{"compound": "(111)-oriented Mo5Cr11 surface", "space_group": "Pm, No. 6", "method": "r²SCAN+rVV10", "surface energy σ [J m⁻²]": 3.27}
{"compound": "(10-1)-oriented Sn2Te5 surface", "space_group": "C2/m, No. 12", "method": "r2SCAN", "surface energy σ [J m⁻²]": 0.15}
{"compound": "HfFe6Al6", "space_group": "Immm", "system": "(011) surface", "method": "r2SCAN", "surface energy σ [J m⁻²]": 2.19}
{"compound": "(201)-oriented Sc4Sb3S surface", "space_group": "Cmmm, No. 65", "method": "r²SCAN+rVV10", "surface energy σ [J m⁻²]": 0.65}
{"compound": "(112)-oriented TbNiIn2 surface", "space_group": "Cmcm, No. 63", "system": "no spin", "method": "r²SCAN+rVV10", "surface energy σ [J m⁻²]": 1.34}
{"compound": "(10-12)-oriented V2SnC MAX phase surface", "space_group": "P6_3/mmc, No. 194", "method": "PBEsol", "surface energy σ [J m⁻²]": 1.80}
{"compound": "(131)-oriented Ca3Ga4O9 surface", "space_group": "Cmm2, No. 35", "method": "r2SCAN", "remark": "may be polar", "surface energy σ [J m⁻²]": 1.20}
{"compound": "(101)-oriented As16S17 surface", "space_group": "P1, No. 1", "method": "r²SCAN+rVV10", "surface energy σ [J m⁻²]": 0.15}
{"compound": "(310)-oriented Ca3PN surface", "space_group": "Pm-3m, No. 221", "method": "r2SCAN", "surface energy σ [J m⁻²]": 1.01}
{"compound": "(111)-oriented BiIrO4 surface", "space_group": "C2/c, No. 15", "method": "r2SCAN", "surface energy σ [J m⁻²]": 0.94}
{"compound": "SrGa2Te4", "space_group": "I-4", "system": "(101) surface", "method": "r2SCAN", "surface energy σ [J m⁻²]": 0.32}
{"compound": "(102)-oriented La3As2O surface", "space_group": "Pnma, No. 62", "method": "r²SCAN+rVV10", "remark": "perhaps lowered by a distortion", "surface energy σ [J m⁻²]": 1.04}
{"compound": "Nb4W2Mo3", "space_group": "P-3m1", "system": "(10-16) surface", "method": "r2SCAN", "surface energy σ [J m⁻²]": 3.16}
{"compound": "(10-10)-oriented ScHfSn surface", "space_group": "P6_3/mmc, No. 194", "method": "PBEsol", "surface energy σ [J m⁻²]": 1.44}
{"compound": "(01-12)-oriented Ba4PtO6 surface", "space_group": "R-3c, No. 167", "method": "r2SCAN", "surface energy σ [J m⁻²]": 0.90}
{"compound": "(211)-oriented filled β-Mn-type Mo3Pd2N surface", "method": "r2SCAN", "surface energy σ [J m⁻²]": 2.59}
{"compound": "(102)-oriented SrPd2Ga2 surface", "space_group": "P4/nmm, No. 129", "method": "r2SCAN", "surface energy σ [J m⁻²]": 1.00}
{"compound": "(100)-oriented half-Heusler magnesium silver antimonide surface", "method": "r2SCAN", "surface energy σ [J m⁻²]": 0.65}
{"compound": "(101)-oriented ScGeO surface", "space_group": "P4/nmm, No. 129", "method": "r2SCAN", "surface energy σ [J m⁻²]": 0.87}
{"compound": "Gd6RuBi2", "space_group": "P-62m", "system": "(21-30) surface", "method": "r2SCAN", "surface energy σ [J m⁻²]": 0.88}
{"compound": "(310)-oriented Sc3AsTe3 surface", "space_group": "I4_132, No. 214", "method": "r2SCAN", "surface energy σ [J m⁻²]": 0.49}
{"compound": "(100)-oriented Y4C5 surface", "space_group": "Pbam, No. 55", "method": "r2SCAN", "surface energy σ [J m⁻²]": 1.39}
{"compound": "ScPd4Al3", "space_group": "R-3m", "system": "(0001) surface", "method": "r2SCAN", "surface energy σ [J m⁻²]": 1.52}
{"compound": "HfSe", "space_group": "P-6m2", "system": "(10-11) surface", "method": "r²SCAN+rVV10", "surface energy σ [J m⁻²]": 1.71}
{"compound": "(211)-oriented LuPd2Si surface", "space_group": "Pnma, No. 62", "method": "r2SCAN", "surface energy σ [J m⁻²]": 1.53}
{"compound": "(112)-oriented ZrGe4O10 surface", "space_group": "P-1, No. 2", "method": "r2SCAN", "remark": "perhaps lowered by a distortion", "surface energy σ [J m⁻²]": 0.98}
{"compound": "(010)-oriented Tb2Mg3Ni2 surface", "space_group": "Cmmm, No. 65", "system": "no spin", "method": "r2SCAN", "surface energy σ [J m⁻²]": 0.86}
{"compound": "(105)-oriented Ag2HgGeTe4 surface", "space_group": "I-42m, No. 121", "method": "r²SCAN+rVV10", "remark": "perhaps lowered by a distortion", "surface energy σ [J m⁻²]": 0.40}
{"compound": "(211)-oriented Hg2SnSiAs4 surface", "space_group": "I-4, No. 82", "method": "r²SCAN+rVV10", "surface energy σ [J m⁻²]": 0.63}
{"compound": "(21-30)-oriented wurtzite zinc telluride surface", "method": "r²SCAN+rVV10", "surface energy σ [J m⁻²]": 0.40, "measured": "ZnTe (F-43m): surface energy = 0.56 J/m² ((110) face, fracture energy, fracture experiments)"}
{"compound": "(10-1)-oriented Hf5NbC6 surface", "space_group": "C2/m, No. 12", "method": "r2SCAN", "surface energy σ [J m⁻²]": 1.77}
{"compound": "(041)-oriented ScTe5 surface", "space_group": "Cmcm, No. 63", "method": "r2SCAN", "surface energy σ [J m⁻²]": 0.11}